DFT results

At the DFT (r2SCAN) level, an orthorhombic PdTi5(100) slab (Cmmm) (8.7 Å thick) shows a mean distance to the nearest neighbour of 2.672 Å, a distance between the film's outermost nuclei of 6.945 Å and a shortest distance between two atoms of 2.542 Å.
At the hybrid DFT (HSE06) level, the (111) surface of ceria (CeO2) (12.5 Å thick) shows a mean distance to the nearest neighbour of 2.306 Å, a distance between the film's outermost nuclei of 10.80 Å and a shortest distance between two atoms of 2.290 Å.